| Crystal | Case | Functional | Remark | Result |
|---|---|---|---|---|
| otherwise hydrogen-covered silicon (001)-(2×1) surface with SB steps in the rebonded configuration | reaction Si2H6(g) → SiH3* + SiH3* (dissociative adsorption; SiH3 goes to the Si atom and SiH3 to the Ge atom) at two neighbouring rebonded atoms at a step's foot (bare Si and bare Ge), cell cross-section 4.73 nm² parallel to the surface | HSE06-D3(BJ)//r2SCAN+rVV10 | not checked against measurements | reactant adsorption energy (negative if bound) -0.72 eV; reaction energy relative to the separated reactants -2.75 eV |
| silicon (100) surface in the 2×1 reconstruction with one chlorine atom at each end of every dimer | etch step (*Si)2(*SiCl)SiCl + HCl(g) → (*Si)2SiCl2 + *SiHCl (HCl breaking the Si-Si dimer bond; doped with P; P in place of a subsurface Si, two bonds from the site), computational cell spanning 1.18 nm² in the surface plane | RPBE//r2SCAN+rVV10 | not checked against measurements; a state is metallic, and so sensitive to the k-mesh | E$_{ads}$ of the reactant (negative if bound) 0.04 eV |
| amorphous SiO$_2$ surface bearing 4.1 OH per square nanometre | etch step (*O)3SiF + HF(g) → (*O)2SiF2 + *OH (HF breaking the Si-O back bond, with a neighbouring group of the surface as the proton's relay), reactant-state bonds at one Si centre: r(Si–F) = 1.59 Å, r(Si–O) = 1.60/1.63/1.63 Å, cell area = 1.45 nm² | rev-vdW-DF2//r2SCAN+rVV10 | not checked against measurements; one patch of a glass that a learned potential made; one site of one small amorphous model; the reference surface relaxed to a lower form; the surface is metastable, as it has a lower form | reactant adsorption energy before reaction (negative means binding) -0.59 eV; reaction energy from the separated reactants to the product -1.38 eV; best-site reaction energy, ΔE$_r$, with the separated reactants as the zero of energy -1.53 eV |
| clean Ge(111)-2×2 with adatoms | reaction PH3(g) → PH2* + H* (dissociative adsorption; PH2 goes to the Ge rest atom and H to the Ge adatom) at an adatom and the nearest rest atom (bare Ge and bare Ge), 1.66 nm² cell | RPBE//r2SCAN+rVV10 | not checked against measurements | reactant adsorption energy (negative if bound) 0.33 eV; reaction energy relative to the separated reactants -0.27 eV |